Simulation summary

| formula | space group | case | functional | remark | formation energy [eV/atom] |
|---|---|---|---|---|---|
| SnGeSi6 | Cm | Cm order with 50% unlike pairs | optB86b-vdW | doubtful: it includes the strain energy of another functional's geometry | 0.1 |
| MoWN2 | P3m1 | P3m1 ordering, 6% unlike pairs | PET-OMat-S (machine-learned potential) | - | -0.4 |
| NbTaLi2O6 | R-3 | - | SevenNet-l3i5 (machine-learned potential) | - | -2.6 |
| GaAl6As6Sb | R3m | - | DFT (PBEsol) | doubtful: it includes the strain energy of another functional's geometry | -0.4 |
| AlSbO2Se2 | Cmmm | - | DFT (PBEsol) | - | -1.0 |
| copper aluminum disulfide (CuAlS2) | P63/mmc | - | DFT (PBEsol) | - | -0.7 |
| MoW2O9 | Cmmm | - | AM05 | doubtful: it includes the strain energy of another functional's geometry | -2.0 |
| Sn3Ca2BaO9 | P4/mmm | - | DFT (PBEsol) | - | -2.2 |
| Cu2AgCd | P4/mmm | - | DFT (PBEsol) | - | 0.1 |
| GeSSe | P3m1 | - | RPBE | doubtful: it includes the strain energy of another functional's geometry | 0.0 |
| Hg2ScKF8 | Cm | - | WC | - | -2.5 |
| RhNiLiO4 | Imma | - | PBE+U | - | -1.4 |